- thermal ALD of NbSi2 on Si-terminated NbSi2(10-12) from Nb(CH3O)5, then SiH3Cl, doses: 10 Pa for 2 s then 100 Pa for 10 s, with 5 s purges: a mean-field microkinetic model on r²SCAN+rVV10//rev-vdW-DF2 (worse than guessing on published processes) (remark: this model missed its lab check; growth from the precursor alone may be false; the model has no sink for the precursor's carbon, so any that stays limits growth; some by-products' volatility is assumed; saturation is unsure, as dense layers rebuild the surface; self-limited growth, with solid SiO2 favoured; not yet steady) net number of Nb atoms deposited per unit area per cycle at 200 °C 0.20 atoms/nm², net number of Si atoms deposited per unit area per cycle at 200 °C 0.39 atoms/nm²